Within r2SCAN, the 99Ru Mössbauer spectrum of BaMgRuGa2 (space group P4/mmm) is found to have a Ru isomer shift relative to Ru metal of -0.27 mm/s, a Ru quadrupole coupling constant of 0.14 mm/s, an EFG Vzz (Ru) of 1.82 ×10²¹ V/m² and a Ru-site field-gradient asymmetry parameter of 0.00.
Within r2SCAN, the 99Ru Mössbauer spectrum of Zn3RuSr (space group Pm-3m, cubic) is found to have a Ru isomer shift relative to Ru metal of -0.25 mm/s and a Ru quadrupole coupling constant of 0.00 mm/s.